First-principles data

C8H8N8O7 in P-1 / r2SCAN+rVV10 / electron mass (at 3° from a) 10 m_e
monoclinic AgCl3KLi in P2_1/m / r2SCAN+rVV10 / electron mass (along b) 0.47 m_e / electron mass (at 16° from the normal to the bc plane) 0.65 m_e / electron mass (at 16° from c) 0.67 m_e
rhombohedral CaF6Ni in R-3 / r2SCAN+U / electron mass (in the ab plane) 9.1 m_e / electron mass (along c) 11 m_e
monoclinic Br5La2 in P2_1/m / r2SCAN+rVV10 / electron mass (along b) 1.3 m_e / electron mass (at 4° from [10−1]) 6.2 m_e / electron mass (at 26° from [101]) 34 m_e
rhombohedral ordered MgTe0.5Se0.5 in R3m / r2SCAN+rVV10 / electron mass (in the ab plane) 0.23 m_e / electron mass (along c) 0.22 m_e
Ga2AlTe3 in C2/m / r2SCAN+rVV10 / electron mass (along b) 0.21 m_e / electron mass (at 26° from [101]) 0.40 m_e / electron mass (at 3° from [10−1]) 0.52 m_e
rhombohedral Ba2CsIO6 in R-3 / r2SCAN / electron mass (in the ab plane) 0.58 m_e / electron mass (along c) 0.77 m_e
monoclinic Ag2GeO6Sc2 in C2/m / r2SCAN / electron mass (at 6° from the normal to the ab plane) 0.41 m_e / electron mass (across that direction) 0.90 m_e
Sr2SnS3F2 in Pnma / r2SCAN / electron mass (along a) 0.68 m_e / electron mass (along c) 0.79 m_e / electron mass (along b) 1.5 m_e
rhombohedral CsErS2 in R-3m / r2SCAN+rVV10 / electron mass (in the ab plane) 0.43 m_e / electron mass (along c) 0.55 m_e
Pb2CuUS5 in Cmc21 / r2SCAN / electron mass (along c) 6.7 m_e / electron mass (along a) 11 m_e
monoclinic Na3Tb2Te6Y in C2/m / r2SCAN+rVV10 / electron mass (along b) 0.40 m_e / electron mass (along a) 0.40 m_e / electron mass (normal to the ab plane) 0.62 m_e
monoclinic BeCuF5 in C2/c / r2SCAN / electron mass (at 2° from [101]) 2.9 m_e / electron mass (along [10−1]) 36 m_e / electron mass (along b) 43 m_e
K2In2SnO6 in C2/m / r2SCAN / electron mass (along a) 0.32 m_e / electron mass (along b) 0.32 m_e / electron mass (normal to the ab plane) 0.50 m_e
CdZnS2 in I-42d / r2SCAN / electron mass (in the ab plane) 0.18 m_e / electron mass (along c) 0.19 m_e
monoclinic Ag5Cr2F12 in C2/m / r2SCAN+U / electron mass (along a) 3.7 m_e / electron mass (along b) 7.0 m_e
MgTi3O6 in R-3 / r2SCAN+U / electron mass (in the ab plane) 8.0 m_e / electron mass (along c) 2.5 m_e
monoclinic Cl3O10Se2Y5 in C2/m / r2SCAN / electron mass (along b) 0.92 m_e / electron mass (at 2° from c) 1.8 m_e / electron mass (at 2° from the normal to the bc plane) 20 m_e
monoclinic H2KO4P in P2_1 / r2SCAN / electron mass (at 10° from a) 0.54 m_e / electron mass (across that direction) 0.52 m_e
monoclinic CuF7FeRa in C2 / r2SCAN+U / electron mass (along b) 26 m_e / electron mass (along c) 30 m_e
orthorhombic BrCl3Cs2Pd in Amm2 / r2SCAN+rVV10 / electron mass (along c) 0.88 m_e / electron mass (along b) 1.0 m_e / electron mass (along a) 49 m_e
tetragonal AmCaO8V2 in I-4m2 / r2SCAN / electron mass (along c) 4.3 m_e
monoclinic CuNb2O6 in C2/m / r2SCAN / electron mass (along a) 2.1 m_e / electron mass (along b) 3.9 m_e
triclinic Br3I4TeV3 in P1 / r2SCAN+U+rVV10 / electron mass (at 12° from b) 4.0 m_e / electron mass (at 11° from the normal to the ab plane) 7.2 m_e / electron mass (at 10° from a) 14 m_e
Li6FeO4 in P42/nmc / r2SCAN+U / electron mass (in the ab plane) 0.65 m_e / electron mass (along c) 0.63 m_e
monoclinic GaNpO5Pb in C2/c / r2SCAN / electron mass (along c) 1.5 m_e / electron mass (normal to the bc plane) 13 m_e
Cs2Ag2PdBr6 in C2/m / r2SCAN+rVV10 / electron mass (along b) 1.7 m_e / electron mass (at 18° from the normal to the ab plane) 28 m_e
tetragonal FeO4Sb2 in P4_2/mbc / r2SCAN+U / electron mass (in the ab plane) 3.6 m_e / electron mass (along c) 0.50 m_e
Li5Br4Cl in P3m1 / r2SCAN / electron mass (in the ab plane) 0.46 m_e / electron mass (along c) 2.5 m_e
triclinic C6H9Cl3N2O5Sn in P-1 / r2SCAN+rVV10 / electron mass (at 14° from a) 1.8 m_e / electron mass (at 14° from the normal to the ac plane) 4.2 m_e / electron mass (at 16° from c) 9.5 m_e
orthorhombic AgLaTe2 in Amm2 / r2SCAN+rVV10 / electron mass (along b) 0.18 m_e / electron mass (along a) 0.47 m_e / electron mass (along c) 0.92 m_e
K2PtCl4 in P4/mmm / r2SCAN+rVV10 / electron mass (in the ab plane) 0.63 m_e / electron mass (along c) 5.9 m_e